AuCuSn<sub>2</sub> (P-6m2, no. 187), Sn-site Pb (Pb<sub>Sn</sub>) (next to 6 Au), 1 in 16 by rev-vdW-DF2 (remark: doubtful) => D(E) averaged from about 0.4 eV below to about 0.4 eV above E<sub>F</sub> 0.308 states/eV per atom
HfO<sub>2</sub> (C2/m, no. 12) by DFT-PBE => formation energy per atom -3.53 eV atom⁻¹; vs experimental value: HfO2 (monoclinic, P21/c): formation enthalpy -1140 kJ/mol (298 K)
B<sub>3</sub>N<sub>2</sub>P (P3m1, no. 156), neutral B vacancy (V<sub>B</sub>) (next to 3 N), 24-atom cell, from the pure elements by DFT-PBE (remark: doubtful: it includes the strain energy of another functional's geometry) => formation enthalpy 3.06 eV
TiIrSi<sub>2</sub> (P2<sub>1</sub>/m, no. 11), neutral Ir vacancy (V<sub>Ir</sub>), 32-atom cell by DFT-PBEsol => D(E) averaged from about 0.4 eV below to about 0.4 eV above E<sub>F</sub> 0.514 states/eV per atom
CdH2 (Fm-3m), (111) surface, 11.7 Å film by r²SCAN+D3(BJ)-ATM (remark: doubtful: the cells may differ in a second way, such as a distortion that only some of them made, so their differences needn't come from the stated change) => E<sub>vac</sub> − E<sub>F</sub> 3.81 eV
orthorhombic PtSi(001) surface, 8.9 Å film by MACE-MPA-0 (machine-learned potential) => surface energy σ 1.38 J m-2
Nb2Mo2Se3S3 (Pm) by DFT-PBE => theoretical E<sub>g</sub> 0.00 eV
Al<sub>4</sub>As<sub>3</sub>P (P-43m, no. 215) by GW (G0W0 from PBE) => theoretical E<sub>g</sub> 1.89 eV
Hg<sub>3</sub>Zn<sub>2</sub>SeTe<sub>4</sub>(010) surface (Cm, no. 8), 6.7 Å film by DFT-r2SCAN (remark: doubtful: it includes the strain energy of another functional's geometry) => surface energy σ 0.22 J m-2
Ge<sub>3</sub>SiO<sub>8</sub> (Cmmm, no. 65), Ge-site Sb (Sb<sub>Ge</sub>) (site 1 of 2), 1 in 6 by DFT-PBE => unit-cell edge length a 6.343 Å, cell length b 6.382 Å, c 5.853 Å, avg. dopant–NN distance (6 neighbors) 2.032 Å, relative change in mean atomic volume 5.698 %
FeTaSe<sub>4</sub> (Cm, no. 8), nanosheet, 4 layers by PBE+D3(BJ) (remark: doubtful) => energy of cleavage 0.54 J m-2
W<sub>2</sub>Se<sub>3</sub>Te (P3m1, no. 156), neutral Se-on-W antisite (Se<sub>W</sub>) (next to 6 Se), 24-atom cell by DFT (LDA) => cell spin magnetic moment 0.000 Bohr magnetons, largest atomic spin magnetic moment 0.000 Bohr magnetons